First-principles data

According to HISS, a C vacancy near the interface of SiO<sub>2</sub> on the polar faces of 4H-SiC (model 3) (in 4H-SiC, 3.2 Å from interface 2 on the C face (000-1) facing SiO<sub>2</sub>, bonded to 4 Si) (remark: one site in one model; a metastable level in HSE06; a nearby site is lower; a lower state of another sort isn't counted; the same calculation in HSE06 missed its lab check) has a thermodynamic charge-state transition energy (+2/+1) measured from the valence band top of 4H-SiC of 1.67 eV.